According to r²SCAN, ZrPdGe (space group Pnma, No. 62) has a volume per atom of 17.1 Å³/atom. At the MACE-MPA-0 (machine-learned potential) level, GaAl4P2As3 (space group Imm2, No. 44) shows a volume per atom of 22.3 Å³/atom. At the GGA-PBEsol level, TiMn2Ga5 (space group I4/mmm, No. 139) shows a volume per atom of 13.9 Å³/atom. At the r²SCAN level, Cs2IrOCl5 (space group Cmcm, No. 63) shows a volume per atom of 28.8 Å³/atom. At the GGA-PBEsol level, Ba2RhAuN (space group P4/mmm, No. 123) shows a volume per atom of 24.0 Å³/atom. According to r²SCAN, LaRh2NiGa4 (space group R-3m) has a volume per atom of 17.0 Å³/atom. According to r²SCAN, InBiS2 (space group C2/m, No. 12) has a volume per atom of 26.0 Å³/atom. According to GGA-PBEsol, MgSn4Te5 (space group I4/m) has a volume per atom of 30.2 Å³/atom. According to MACE-MPA-0+D3(BJ) (machine-learned potential), In2Ga2B4AsP7 (space group P1, No. 1) has a volume per atom of 16.5 Å³/atom. According to PET-OMat-S+D3(BJ) (machine-learned potential), Ag2HgGeTe2Se2 (space group P1, No. 1) has a volume per atom of 28.5 Å³/atom. At the PET-OMat-S (machine-learned potential) level, Ti2Pt2Co3Cu (space group Pm) shows a volume per atom of 13.2 Å³/atom. At the WC level, KVN2 (space group I41/amd, No. 141) shows a volume per atom of 17.4 Å³/atom.